tetragonal Al2ZnAg9 [P4/mmm], Cu substituting for Ag (site 3 of 4), 1 in every 18 substituted by HSE => DOS near EF (about ±0.4 eV) 0.249 states/eV per atom
Cu2Ag, (11-20)-cut slab, approx. thickness: 8 Å, orientation: {211} (parent cubic basis), substitution: Pt for outermost Ag by HSE => calculated VBM–CBM gap 0.00 eV
hexagonal AlCuMg14 [P-6m2] by r²SCAN => DOS near EF (about ±0.4 eV) 0.321 states/eV per atom
rhombohedral InScO [R-3m] by MACE-MPA-0 (machine-learned potential) => volume 18.6 A^3/atom
orthorhombic AlAuCaSr (010) surface [Amm2], 4.4 Å thin film by r²SCAN => specific surface energy 0.60 J m-2
rhombohedral Al4InN2P3 [R3m], As substituting for P (site 2 of 3), 16.7% As substitution by r2SCAN+rVV10 => calculated energy gap between occupied and unoccupied states 0.000 eV
Y3As2Bi [P-3m1], (10-10) surface, 14.3 Å film by r2SCAN+SOC => DOS near EF (about ±0.2 eV) 0.231 states/eV per atom
full-Heusler Co2FeGe, Ga substituting for Fe, 1 in every 8 substituted by PBEsol+DMFT => largest persistent d-electron local moment in the paramagnet 2.565 Bohr magnetons, max. d-shell μ_inst 2.756 Bohr magnetons
TaNbInC [P-6m2], W substituting for Ta, 1 in 8 by r2SCAN+D3(BJ)+SOC => DOS near EF (about ±0.4 eV) 0.398 states/eV per atom
HfZrAsP [P63mc], Se substituting for P, 1 in 8 by HSE => DOS near EF (about ±0.4 eV) 0.231 states/eV per atom
tetragonal Heusler SnRh2Fe by r²SCAN => calculated VBM–CBM gap 0.00 eV
Zr6Ti12O [R-3m] by GGA-PBEsol (remark: without LO-TO splitting) => highest-frequency Γ mode without LO–TO splitting 500 cm^-1
monoclinic AlGa4AsSb4 [Cm] by GGA-PBEsol => DOS near EF (about ±0.4 eV) 0.051 states/eV per atom
Ta2WMo [P4/mmm], (110) surface, 6.8 Å film by GGA-PBEsol => work function 4.81 eV
RbCoBiCl6 [P312], (11-20) surface, 10.0 Å film by GGA-PBEsol => highest spin moment of any atom 2.454 Bohr magnetons
monoclinic Ni4MnGe (100) surface [C2/m], 3.7 Å thin film by GGA-PBEsol => degree of spin polarisation around EF -40.28 %, highest spin moment of any atom 3.160 Bohr magnetons
monoclinic HgAg2SiS3Te (010) surface [Cm], 4.0 Å thin film by HSE => E_vac − E_VBM 5.92 eV
trigonal Zr3HfS4Se4 [P3], P substituting for S (next to 1 Hf and 2 Zr), 1 in every 12 substituted by r2SCAN+D3(BJ) => calculated width of the largest electronic gap close to EF 0.811 eV, calculated energy gap between occupied and unoccupied states 0.000 eV
monoclinic Al3InP3As [C2], neutral P-on-As antisite defect, 48 atoms/cell by r²SCAN => calculated width of the largest electronic gap close to EF 1.342 eV, calculated energy gap between occupied and unoccupied states 1.342 eV
RhPt4Cu7 [P-3m1] by HSE => elastic stiffness constant C33 286.8 GPa, elastic stiffness constant C44 51.86 GPa, Poisson's ratio (Hill) 0.321
trigonal Cu2Ni3Ru (11-20) surface [P3m1], 6.3 Å thin film by HSE => calculated VBM–CBM gap 0.00 eV
monoclinic Ag2SiSe3 [Cm] by r²SCAN (remark: doubtful: the gap is so narrow that the bands may be crossed or inverted) => calculated VBM–CBM gap 0.07 eV
rhombohedral CsO3Br [R3m], S substituting for Br, 1 in every 9 substituted by TM => calculated energy gap between occupied and unoccupied states 1.605 eV
tetragonal Ni6RhW (100) surface [I4/mmm], 3.6 Å thin film by DFT-LDA (remark: doubtful: it includes the strain energy of another functional's geometry) => specific surface energy 3.08 J m-2
tetragonal Mo2WTiSi8 [P4/mmm], neutral Ti vacancy, 48 atoms/cell by GGA-PBEsol => DOS near EF (about ±0.4 eV) 0.247 states/eV per atom
tetragonal HgLi2SiSe4 (100) surface [I-42m], 8.6 Å thin film by r²SCAN => calculated VBM–CBM gap 0.78 eV
tetragonal NiMgSi [P4/nmm] by MS-B86bl => DOS near EF (about ±0.4 eV) 0.505 states/eV per atom
hexagonal AlNb4C2P (11-20) surface [P-6m2], 7.9 Å thin film by DFT-LDA (remark: doubtful: it includes the strain energy of another functional's geometry) => specific surface energy 2.99 J m-2
inverse Heusler CoMn2Ge, Zn substituting for Mn (next to 4 Ge and 4 Mn), 1 in every 16 substituted by PET-OMat-S (machine-learned potential) => substitutional energy 1.04 eV
Y2Rh3Si [P63/mmc], (10-10) surface, 14.2 Å film by GGA-PBEsol => specific surface energy 1.87 J m-2
monoclinic ZnTa5 [P2/m] by PET-OMat-S (machine-learned potential) => volume 17.6 A^3/atom
Y3Ag3SnSe8 [R-3m], neutral Y-on-Ag antisite, 30-atom cell by GGA-PBEsol => DOS near EF (about ±0.4 eV) 0.130 states/eV per atom